DFT results

crystal  symmetry  case  method  remark  result
AlIn₃P₄  I-42m  -  PBEsol  -  mean atomic volume 24 Å3/atom
Sn₂Zn₂Mg₄CaSr  Amm2  -  PET-MAD-S 1.6 (machine-learned potential)  without LO-TO splitting  maximum zone-center phonon frequency (no LO-TO splitting) 262 1/cm
HfZr2TiO8  I-42m  +1% biaxial strain in the (001) plane  r²SCAN+D3(BJ)  -  mean atomic volume 11 Å3/atom
Na2CuAs  Cmcm  -1% uniaxial strain along [001]  r²SCANh  -  calculated direct gap E_g,dir 1.528 eV; energy difference ΔE with respect to the unstrained lattice 0.346 meV/atom; stress along the uniaxial loading direction (positive for tension) -0.542 GPa
SnAu₂Sb  R-3m  -0.75% biaxial strain in the (11-20) plane  r2SCAN  -  calculated E_gap 0.0 eV
InY₂S  R-3m  -  optB88-vdW  -  D(E) averaged from about 0.2 eV below to about 0.2 eV above E_F 0.505 states/eV per atom
LaSeO₃Cl  P2₁/m  -  PBEsol  -  static dielectric constant 9
SnFeRuZr  F-43m  +1.6% uniaxial strain along [110]  PBEsol  -  calculated E_gap 0.0 eV
ZnFe7N2  I4/mmm  -  HSE06  -  mean atomic volume 12 Å3/atom
Ba₂NBr  R-3m  -  sX-LDA  -  calculated E_gap 1.5 eV
BiBa₄Cl₅  Immm  -  MACE-MPA-0 (machine-learned potential)  -  bulk modulus B 23 GPa
Pb₃SnGe₄Si₄  P1  -  PBEsol  -  bulk modulus B 56 GPa